Computed values

Formula & Space group & Case & Method & Remark & Result \\
\hline
BaZnBr₄ & P2₁2₁2₁ & - & r2SCAN+rVV10 & - & magnetization M 0.00 μB per atom \\
LaRu₂(0001) & P6₃/mmc & - & DFT-PBE & - & specific surface energy 1.27 J/m² \\
Ag–0.3% Sb with a grain size of 25 nm and Σ5(310) grain boundaries & - & - & PBE saddles and defect formation energies, linear in coverage & - & silver activation energy at the solute coverage after annealing 0.491 eV \\
La₂AgAu & Fm3̄m & - & DFT-PBE & - & atomic volume 27.5 Å³ per atom \\
MgPdBi(100) & F4̄3m & - & r2SCAN+rVV10 & - & specific surface energy 1.11 J/m² \\
AlP–10% InP solid solution with 10^19.34 cm⁻³ Be doping, grown at 1000 °C (anion share 0.7) & - & - & our DFT code (r2SCAN) & - & log₁₀(p/cm⁻³) 19.18; acceptor depth 0.0770 eV; common logarithm of the compensating charge per cubic centimetre 17.91; supersaturation (μ − μ_sat) -0.000493 eV \\
ZrAl₄ & Cmmm & - & DFT-r2SCAN & - & formation energy -0.36 eV atom⁻¹ \\
ZnO, doped with 10^15.6 cm⁻³ Na, grown at 1000 °C with anion share 1 and 10^0 bar of hydrogen, annealed at 700 °C & - & - & VASP (PBEsol with hybrid band edges) & hydrogen from H2 or its compound with the anion, whichever gives it the lower chemical potential & acceptor depth 0.579 eV \\
NiAs-type IrSb & - & - & DFT-PBE & - & D_calc 13.03 g/cm3; cohesion energy 5.18 eV atom⁻¹; total DOS at the Fermi energy 0.52 per eV per atom \\
Si: silicon with 1 Al added and 3 Si removed, in charge state +1, structure bf0e36 & - & - & our DFT code (PBEsol) & - & net change in energy since the start 0.00 eV \\
Ca₁₉CrS₂₀ & P2₁ & - & DFT-r2SCAN & - & atomic volume 22.8 Å³ per atom \\
Hf₄CS & P6̄m2 & - & DFT-r2SCAN & - & surface energy of the most stable facet and termination 1.53 J/m²; Φ (lowest-energy face, lowest-energy termination) 5.05 eV \\
Cu(111) + 2 Si + 2 H (structure 465629) & - & - & our DFT code (PBEsol) & - & net change in energy since the start -0.51 eV \\
Au3Pd/Pd/Ag(111) at +2% strain, 150 °C & - & - & VASP (RPBE) & - & energy of the most favorable exchange with the second layer 0.18 eV; CO adsorption energy E_ads -1.24 eV; ν(M–CO) of atop CO 430 1/cm; C-O bond stretching frequency of CO in the on-top position 2063 1/cm \\
SrAlH₄Cl & P3m1 & - & an estimate of Eu²⁺'s light (r2SCAN+U ΔSCF and a learned potential's force constants) & - & estimated Stokes shift of divalent europium luminescence 0.28 eV; estimated Eu(II) PL linewidth at T = 300 K 252 meV \\
Ba4PdPt3 & P-3m1 & (10-10) surface & DFT-r2SCAN & - & electron work function 1.81 eV \\